DFT results

Calculations on monoclinic InGa₂Al₂N₅ [Cm] with WC (remark: doubtful: it includes the strain energy of another functional's geometry) yield a ΔH_mix relative to Ga₃Al₂N₅ (Imm2) and In₃Al₂N₅ (Imm2) of 15.43 meV per atom.
Calculations on monoclinic In₂GaAl₂N₅ [Cm] with HSE06 hybrid DFT (remark: doubtful: it includes the strain energy of another functional's geometry) yield a ΔH_mix relative to Ga₃Al₂N₅ (Imm2) and In₃Al₂N₅ (Imm2) of 8.585 meV per atom.